Simulation summary

- clean (001) face of ZrO2 in the monoclinic phase, O atom (in C5H7O2; bonded to C, and to 2 Zr of the surface) of reacted acetylacetone (enol) (split into C5H7O2 (on Zr) and H (on O)), adsorbed at an areal density of 0.93/nm²: HSE06 ΔSCF on r²SCAN+rVV10 geometries (remark: its lab check passed, but had no case like this; the surface is metastable, as it has a lower form; other products may be lower) O 1s binding energy (referenced to the vacuum level of the adsorbate-free surface, calibrated to one measured line) 537.94 eV, ΔE_B(O 1s) relative to the substrate line 2.26 eV
- ferroelectric TaLiO3, Bi at the Ta position (BiTa), chemical potentials referenced to the elemental phases: HSE06 (remark: a hybrid suits this metal reservoir poorly; not checked against measurements) E_form (E_F at midgap) 8.44 eV, preferred defect charge q with the electron chemical potential at mid-gap 0.00 e, defect formation energy at the valence band maximum (q = 0) 8.44 eV, defect formation energy at the valence band maximum (q = -2) 14.49 eV
- HfZrO4 (P-1), Pd on Hf's site, an ordered alloy: DD-RSH-CAM nearest-neighbour Pd–O distance, charge state -3 2.09 Å, palladium displacement from the lattice site in the -3 charge state 0.71 Å, nearest-neighbour Pd–O distance, charge state -4 1.95 Å, palladium displacement from the lattice site in the -4 charge state 1.27 Å
- TiB2 (P6/mmm, hexagonal), diffusion of interstitial In: PBEsol on r²SCAN geometries (remark: not checked against measurements; may not be converged with the cell's size) highest saddle-point energy along the In diffusion path relative to bulk In 16.94 eV
- isolated In adatom at the B-type step (triangular microfacet) on Ir(111): transition-state theory on PBEsol with r²SCAN+rVV10's prefactor (remark: the same calculation in r2SCAN+rVV10 missed its lab check on barriers; only a scale, as the barrier is under 3 kT) hop frequency per pathway on the terrace at 25 °C 6.1e+10 s⁻¹, hop frequency per pathway on the terrace at 100 °C 1.1e+11 s⁻¹, hop frequency per pathway on the terrace at 250 °C 2.2e+11 s⁻¹, hop frequency per pathway on the terrace at 400 °C 3.2e+11 s⁻¹
- a free-standing (001) film of 6 cation layers cut from polar orthorhombic (Pca21) ZrO2, polar axis c, 1×2 cell, with 2 × (OH⁻ added on the positive face and H⁺ added on the negative face), doped with 1 Ca for Zr and 1 O vacancy per 53 Å² cell, dopants in the outermost cation layer at the polarization's negative face: PBEsol on r²SCAN+rVV10 geometries (remark: the same calculation in r2SCAN+rVV10 missed its lab check; includes a lasting rearrangement of the host; includes a rearrangement of a face with the dopants in the middle) Ca segregation energy relative to the film centre, negative when favourable -0.707 eV per Ca
- amorphous multicomponent oxide with In, Ga and Zn cations in a mole ratio of 2:1:3, Zn atom (bonded to 4 O; 3.35 Å from the defect) at an O vacancy holding one H (charge +1; as H on metal; the missing O was bonded to 3 In; nearest metals In at 2.1 Å, In at 2.2 Å, In at 2.6 Å, Ga at 2.7 Å and Ga at 3.2 Å): LAK on r²SCAN geometries (remark: such values missed their lab check; a learned potential made the glass) ⁶⁷Zn NQCC (C_Q) 23.1 MHz
- polar orthorhombic (Pca21) HfO2 with Gd on 6.25% of the cation sites and F on 3.12% of the anion sites, 0 GPa, one Hf30Gd2O62F2 quasirandom supercell, lowest of the unconstrained ferroelectric switching paths found, 32 formula units: r²SCAN+rVV10 (remark: not checked against measurements) polarisation switching barrier 56.2 meV per formula unit
- ScF3 (100) facet at its site of sixfold coordination, top Sc atom (originally bonded to 6 F) carrying 3 I (the surface has 3 F fewer), cell area 1.62 nm²: r²SCAN+rVV10 (remark: a state may be metastable) Bader charge of the Sc atom 2.07 e, total Bader charge of the ligands -1.91 e, outward displacement Δz of the scandium atom -0.29 Å, shortest bond length between the Sc atom and the surface 1.96 Å, number of surface atoms still bonded to the Sc atom 3
- GaP (F-43m) with C on 6.25% of the Ga sites (1.5×10²¹ cm⁻³), periodic array of neutral dopants, at the undoped r2SCAN lattice, no spin-orbit coupling: HSE06 on r²SCAN geometries (remark: not checked against measurements; the conduction band edge is ill-defined) ΔE on doping of the lowest split CBM level (minority spin) -0.381 eV, spectral weight, lowest split CBM level (minority spin) 27 %, change in energy with doping of the next-to-lowest level split from the bottom of the conduction band, for minority spin -0.008 eV, minority-spin spectral weight of the second-lowest level of the split conduction band edge 55 %, doping shift of the third-lowest level of the split conduction-band edge in the minority-spin channel 0.336 eV, spectral weight of the third-lowest level into which the conduction band edge splits, minority spin 8 %
- reaction ScCp2Cl* + SiCl3* → ScCp2* + SiCl4* on Sc/Si-terminated ScSi(010) (axes c < a < b): harmonic transition-state theory on r²SCAN+rVV10//rev-vdW-DF2 (remark: the same calculation in rev-vdW-DF2 missed its lab check on barriers; the path's real top is probably higher; only an estimate, as no saddle converged; a reactant or product has no intact minimum) base-10 logarithm of the per-site forward rate constant in s⁻¹ at 200 °C and unit coverages -6.1, base-10 logarithm of the per-site forward rate constant in s⁻¹ at 300 °C and unit coverages -2.9, base-10 logarithm of the per-site forward rate constant in s⁻¹ at 400 °C and unit coverages -0.6
- reaction (CH3)2NNH2* → CH3N(CH2)NH2* + H* on Ru(0001) precovered with 1.3 DMBD per nm², 1.59 nm² cell, dmbd: 2,3-dimethylbutadiene: rev-vdW-DF2 C-H bond length in the transition state (breaking bond) 1.45 Å, magnitude of the TS imaginary frequency with the slab atoms held fixed 976 1/cm, total net Bader charge of the adsorbed species in the TS geometry -0.03 e, zero-point energy correction to the forward activation energy -0.16 eV
- hydroxyl-covered (0001) face of alpha-Al2O3 bearing 15.3 bridged OH groups per square nanometre, C atom (in C2H6Ga; bonded to 3 H and Ga; one of 2 alike) of the adsorbed product of the step O-H* + GaMe3 → O-GaMe2* + CH4, adsorbed at an areal density of 0.73/nm²: r²SCAN ΔSCF on r²SCAN+rVV10 geometries (remark: not checked against measurements; the product may have lower forms) E_B(C 1s) − E_B(C 1s, C bonded to 3 H and Ga in gas-phase GaMe3) -1.99 eV, initial-state contribution to the C 1s core-level shift relative to C bonded to 3 H and Ga in gaseous GaMe3 -1.08 eV
- Si dangling bond (backed by two Si and one O) with Al in place of the Si near the interface of HfO2/SiO2 on Si(001), 0.5 Å into the silicon from its lower (001) interface with SiO2 (interface 4): HSE06 (remark: one site in one model; this method missed its lab check) 27Al isotropic hyperfine interaction at the main spin-bearing atom, charge state -1 654.7 MHz
- amorphous In-Zn-O with In:Zn = 1:2, Zn atom (bonded to 4 O; 2.95 Å from the defect) at an O vacancy with one H 2.9 Å away (charge -1; as H on metal; the missing O was bonded to 4 Zn; the metals nearest to the vacant site are Zn at 1.5 Å, Zn at 1.6 Å, Zn at 1.8 Å, Zn at 2.3 Å and Zn at 3.2 Å): LAK on r²SCAN geometries (remark: such values missed their lab check; a learned potential made the glass; it may ionize in a larger cell; metals trap two of the electrons, and in HSE06 such forms are almost never as stable as charge +1) ⁶⁷Zn NQCC (C_Q) 13.8 MHz
- aqueous deprotonation reaction [Bi(C6H4O2)(H2O)3]⁺ → [Bi(C6H4O2)(OH)(H2O)2] + H⁺, ligand, in any protonation state: catecholate: ωB97M-V/SMD//B3LYP-D4 with no outer waters and a literature proton hydration energy (remark: this method missed its lab check; the method's mean absolute error on like measurements is 4.1 log units) negative base-10 logarithm of the acid dissociation constant at 25 °C 1.2, Δ_rG° at 25 °C 7.0 kJ mol⁻¹
- Bi atom inserted into amorphous Ti38B25N37, relaxed from the largest voids, site-averaged: RPBE on r²SCAN geometries (remark: the same calculation in r2SCAN missed its lab check; a learned potential made the glass; other atoms move most in some hops; single hops understate the barrier to diffusion) smallest single-jump activation barrier 2.78 eV, transition-state solution energy for the easiest hop, relative to bulk bismuth 6.20 eV
- 4H-SiC, complex formed by B at the C position and Si on the C site (BC–SiC), 4H polytype, charge 0, spin 1/2, on the quasi-cubic site of C and the quasi-cubic site of C, about C1 symmetry, nucleus: Si with 3 C at 1.88 to 1.89 Å and 1 B at 1.98 Å, 1.98 Å from the atom with the most spin: HSE06 (remark: the isotropic part lacks core polarization) eigenvalue of A(²⁹Si) closest to zero -61.5 MHz, ²⁹Si A-tensor principal component of second-largest magnitude -63.8 MHz, ²⁹Si principal hyperfine coupling constant of largest magnitude -110 MHz
- amorphous InGaZnO4 generated with a cooling rate of 3 K/ps, Zn atom (neighbours O at 1.97, 2.03 and 2.05 Å; H at 1.62 Å; nearest metal Zn at 2.77 Å; 1.62 Å from the defect) at an O vacancy with one H 2.2 Å away (charge -1; as H on metal; the missing O was bonded to 2 Ga and 1 Zn; the metals nearest to the vacant site are Ga at 1.6 Å, Ga at 1.6 Å, Zn at 2.1 Å, Ga at 3.2 Å and Zn at 3.4 Å): r2SCAN (remark: such values missed their lab check; a learned potential made the glass; metals trap two of the electrons, and in HSE06 such forms are almost never as stable as charge +1) ⁶⁷Zn NQCC (C_Q) -22.2 MHz, EFG tensor asymmetry 0.69
- AlN(0001) with H2O adsorbed on a quarter of the first-layer Al atoms and OH on all the others, Cl atom (bonded to Mo; one of 2 alike) of intact adsorbed MoO2Cl2, adsorbed at an areal density of 1.00/nm²: HSE06 ΔSCF on r²SCAN+rVV10 geometries (remark: its lab check passed, but had no case like this; the slab has an unscreened polarization field; the surface is metastable, as it has a lower form; the slab's own field lowers the top's lines by roughly 0.55 eV against the substrate's; less sure, as electrons probably drifted into a level that the hole pulls down) Cl 2p3/2 binding energy (referenced to the vacuum level of the adsorbate-free surface, calibrated to one measured line) 203.92 eV
- ZrAl3 (I4/mmm, tetragonal), freestanding 0.44-nm-thick (101)-oriented thin film, D023, 9 atomic planes, Al on top and bottom, termination cut 0.49 Å over the next Al layer, 300 K, j ∥ [1-1-1]: RPBE on rescaled r²SCAN geometries (remark: not checked against measurements; the relaxation wasn't fully converged; functionals differ widely on its moments) ballistic conductance per unit width at E − E_F = -0.2 eV 2.75 G₀/nm, ballistic conductance per unit width at E − E_F = -0.1 eV 3.16 G₀/nm, ballistic conductance per unit width at E − E_F = +0.1 eV 2.75 G₀/nm, ballistic conductance per unit width at E − E_F = +0.2 eV 2.93 G₀/nm
- Si(SiH3)2F-SiH3 + HF2⁻ + NH4⁺ (aqueous Si–Si cleavage, Si cluster model), 3 more waters included explicitly, 1 mol dm⁻³ etchant with its components already associated, proceeds associatively: ωB97M-V/SMD//B3LYP-D4 (remark: this method missed its lab check; no saddle was found, so a constrained structure stands in for it) electronic energy of TS1 (Si–F bond formation and H transfer) relative to the separated reactants -11.4 kJ mol⁻¹
- A-type La2O3, complex formed by Al at the La position and F at the O position (AlLa–FO), charge 0, spin 1/2, on the O site with 6 La at a mean 2.73 Å, about C1 symmetry, nucleus: La with 7 O at 2.33 to 2.74 Å, 6.68 Å from the atom with the most spin: PBEsol on HSE06 geometries (remark: the cell is far too small for this state; the isotropic part lacks core polarization) isotropic hyperfine constant a_iso of ¹³⁹La 21.7 MHz, anisotropic ¹³⁹La hyperfine coupling constant b (A∥ = a + 2b) -0.35 MHz
- otherwise clean Si (001)-2×1 surface with +3.0% in-plane lattice strain, reaction SiH3* → SiH2* + H* (decomposition of an adsorbed fragment; the group's H moves to a surface Si atom that is two bonds from its site) at the two atoms of one dimer (Si-SiH3 and Si-H), surface supercell of 2.51 nm²: r²SCAN+rVV10 (remark: not checked against measurements; a bare dimer is flat rather than buckled in some state; on this stretched face a flat dimer may be lower) E_rxn to the product, at the best site located -0.86 eV